Simulation summary

formula  system  theory  remark  segregation energy from a substitutional site in bulk Al3Sc (negative if bound) [eV]
Cu substituting for Sc at the Σ5 (210)[001] symmetric tilt grain boundary in L12 Al3Sc  substituting on the most compressed Sc site, one solute atom per 1.12 nm²  DFT (r2SCAN)  not checked against measurements; the solute relaxes over 1 Å off that site  -1.24